First-principles data

crystal  symmetry  functional  remark  formation energy [eV atom⁻¹]
In2Al2PSb3  R3m  hybrid DFT (HSE06)  doubtful: it includes the strain energy of another functional's geometry  -0.25